Simulation summary

Calculations on tetragonal Fe3Pt2 (space group P4/mmm) with DFT-r2SCAN yield a maximum magnetic moment on an individual atom of 3.31 Bohr magnetons, a spontaneous magnetization of 1.72 T, a magnitude of the spin polarization at the Fermi level of 60 % and a ferromagnetic stabilization energy relative to the lowest competing magnetic order of 5 meV per magnetic atom.

Calculations on triclinic Mn7SF12 (space group P1) with r2SCAN+U+rVV10 yield a density ρ of 3.90 g/cm3 and an energy relative to competing phases of 96 meV atom⁻¹.